compound  space group  system  method  remark  E_form [eV]
Hg3Zn5S4Se4  Pm  neutral Hg-on-Zn antisite (site 4 of 5), 32-atom cell, from the pure elements  DFT (r2SCAN)  -  1.42
NaInSb  P1  neutral Na interstitial, 36-atom cell, from the pure elements  DFT (r2SCAN)  doubtful  -0.43